Computed values

[PBEsol] KScO2 in R-3m, (11-20) surface, 8.0 Å film: valence band maximum below the vacuum level = 3.7 eV
[PBE] Ge3 Pb1 S1 Se2 Te1, two-dimensional crystal (remark: doubtful): valence band maximum below the vacuum level = 4.4 eV
[r²SCAN+rVV10] α-cristobalite silica in P4₁2₁2, tetragonal, (100) surface plane, 5.0 Å film: valence band maximum below the vacuum level = 8.9 eV [lab value: SiO2 (amorphous): ionisation energy = 9.4 eV]
[HSE03] alpha-cristobalite-like carbon dioxide in P4₁2₁2, tetragonal, (101) surface plane, 9.9 Å film: valence band maximum below the vacuum level = 10.6 eV